compound  case  method  remark  piezoelectric coupling coefficient k$_{t}$^2 [%]
wurtzite Al0.75Sc0.25N with Hf on 6.25% of the cation sites and compensating vacancies on 2.08% of the cation sites  (0001) film at -3% biaxial strain, one quasi-random Al32Sc12Hf3N48 cell  DFT-PBEsol  the same calculation in r2SCAN+rVV10 missed its lab check  11.4
wurtzite GaN with Zn on 12.5% of the cation sites and Hf on 12.5% of the cation sites  stress-free, one quasi-random Ga36Zn6Hf6N48 cell  DFT (LDA)  not checked against measurements  6.5
lutetium-doped wurtzite GaN (8.33% of cation sites)  (0001) layer biaxially strained by +3%, one Ga$_{44}$Lu$_{4}$N$_{48}$ quasirandom cell, no configurational averaging  DFT-r2SCAN  not checked against measurements  6.7
magnesium-doped wurtzite ZnO (16.7% of cation sites)  zero pressure, one Zn$_{40}$Mg$_{8}$O$_{48}$ SQS  DFT (LDA)  not checked against measurements  9.4
w-GaN  (0001) layer biaxially strained by -2%  DFT-r2SCAN  not checked against measurements  0.7
magnesium-doped wurtzite BeO (50% of cation sites)  zero pressure, one Be$_{24}$Mg$_{24}$O$_{48}$ SQS  r2SCAN+rVV10  not checked against measurements  23.7
wurtzite AlN with Mg on 8.33% of the cation sites and Ti on 8.33% of the cation sites  (0001) film at -1% biaxial strain, one quasi-random Al40Mg4Ti4N48 cell  DFT (LDA)  the same calculation in r2SCAN+rVV10 missed its lab check  8.9
wurtzite AlN:O with 6.25% anion-site substitution and 2.08% of cation sites vacant for charge compensation  no applied stress or strain, modeled with an Al$_{47}$N$_{45}$O$_{3}$ cell  DFT (LDA)  the same calculation in r2SCAN+rVV10 missed its lab check  7.9